First-principles data

At the r²SCAN level, Sr2SiO4 (Fd-3m) shows a total magnetic moment per atom of 0.0 μB per atom.

At the GGA-PBE level, Cr3VN4 (P-6m2) shows a largest local moment of 0.14 μB, a net magnetization of 0.08 T, an unsigned degree of spin polarisation at E_F of 4 % and a FM stabilisation energy against the most favourable competing order of 1 meV per magnetic atom.

At the GGA-PBE level, Gd6MgZnAl2 (Cmm2) shows a total magnetic moment per atom of 4.8 μB per atom.

At the r²SCAN level, LuMo3B8 (P6/mmm) shows a heat of formation of -0.5 eV/atom.

At the r2SCAN+rVV10 level, Pd3As5Br21 (P-1) shows a volume per atom of 31 Å^3/atom.

According to r²SCAN, Ca11N8 (P-1) has a calculated density of 2.58 g/cm3, a signed distance to the hull of all other phases (positive above) of 151 meV per atom and an E_coh per atom of 4.00 eV/atom.

At the r²SCAN level, CaBiF7 (P21) shows a volume per atom of 16 Å^3/atom.

According to r²SCAN, PdPtAu (Pmma) has a largest local moment of 0.29 μB, a net magnetization of 0.10 T, an unsigned degree of spin polarisation at E_F of 20 % and a FM stabilisation energy against the most favourable competing order of 0.0 meV per magnetic atom.

According to r2SCAN+U+rVV10, Bi3Mn4O12(NO3) (P312) has a largest local moment of 2.55 μB, a net magnetization of 0.00 T and a FM stabilisation energy against the most favourable competing order of -6 meV per magnetic atom. When Bi3Mn4O12(NO3) (phase not stated) is measured, the ordered moment is 1.8 μB (for Mn, 3 K, field-induced antiferromagnetic order at 10 T; no long-range order in zero field, neutron powder diffraction).

At the r2SCAN+D4 level, LuSBr (Pmmn) shows a total magnetic moment per atom of 0.0 μB per atom.

At the r2SCAN+rVV10 level, Ba2BeGe3 (P6/mmm) shows a volume per atom of 25 Å^3/atom.

According to r2SCAN+rVV10, CsLu3O5 (Pmmm) has a calculated density of 8.27 g/cm3, a signed distance to the hull of all other phases (positive above) of 72 meV per atom and an E_coh per atom of 6.61 eV/atom.